Compound; Case; Functional; Remark; Result
aminated m-HfO₂(001) with 3.8 bridging NH₂/nm² and 3.8 bridging OH/nm²; reaction Mo(CO)6 → Mo(CO)5* + CO, surface cell area 1.06 nm²; r2SCAN+rVV10; "this method missed its lab check on barriers; the slab has a lower form"; "activation energy Ea referenced to the adsorbed state 1.30 eV; ETS relative to the separated reactants 0.66 eV"
Si0.5Ge0.5(100)-(2×1), with one H on each dimer atom; reaction Si-H* + SiCl4 → Si-Cl* + SiHCl3, 1.22 nm² cell; ωB97M-V//r2SCAN+rVV10; "r2SCAN+rVV10 missed its lab check on barriers; one random arrangement of the alloy"; "activation energy Ea referenced to the adsorbed state 1.75 eV; ETS relative to the separated reactants 1.32 eV"
Cu(100) (clean surface); "reaction Ru(EtCp)2 → C14H17Ru* + H* (by C-H scission; Ru(EtCp)2 = bis(ethylcyclopentadienyl)ruthenium) at a full inhibitor layer of aniline (bound by aniline → C6H6N* + ½ H2; 3.9 per nm²), surface cell area 1.01 nm²"; r2SCAN+rVV10; "not checked against measurements; crowded by its periodic images"; activation energy Ea referenced to the adsorbed state 2.89 eV
amorphous RuO₂ film on Ru(0001) bearing 3.8 OH/nm² (model of the native oxide on Ru); "reaction RuCpEt(CO)2 → C9H9O2Ru* + H* (by C-H scission; RuCpEt(CO)2 = dicarbonyl(cyclopentadienyl)(ethyl)ruthenium), surface cell area 1.57 nm²"; optB88-vdW//r2SCAN+rVV10; "r2SCAN+rVV10 missed its lab check on barriers; its electronic state is in doubt; one patch of a glass that a learned potential made"; "activation energy Ea referenced to the adsorbed state 0.65 eV; ETS relative to the separated reactants -0.44 eV"